Crystal  Space group  Theory  Remark  Calculated energy band gap [eV]
LiHfON  P4/mmm  HSE06  -  0.75
BaHgGa2Cl8  R-3  r2SCAN+rVV10  -  2.91
RbK2YI6  R3  r2SCAN+rVV10  -  3.98
BaNd2PdO5  P4/mbm  GW (G0W0 from r2SCAN)  4f levels left out  4.20